Computed values

We ran r2SCAN on RhAl(110) / SiO2(0001) α-quartz (O-terminated) coincidence interface containing interstitial C (area per solute 1.25 nm², supercell with 10:6 surface cells, rotation angle 0°, in-plane strains in SiO2 of 0.9% and -1.1%) (remark: not checked against measurements; an idealized interface, with no sites tried inside the SiO2; the partner has distorted) and found that its most negative segregation energy from an interstitial site in bulk RhAl (negative if segregation is favoured) is -4.10 eV.